{"formula": "ReKO4", "sg": "F-43m", "xc": "r²SCAN", "computed electronic band gap [eV]": 5.2}
{"formula": "CaZnB2", "sg": "R3m", "xc": "r²SCAN", "volume [Å3/atom]": 13}
{"formula": "3R-ZrCl2", "sg": "R3m", "xc": "r2SCAN+rVV10", "vertical energy spacing from the valence band edge to the next band below [eV]": 3.00, "electron–hole directional contrast": 8.9, "average effective mass of the heavier carrier [m0]": 0.86}
{"formula": "SnKCsClF3", "sg": "C2/m", "xc": "r2SCAN+rVV10", "net magnetic moment μ [μ_B/atom]": 0.0}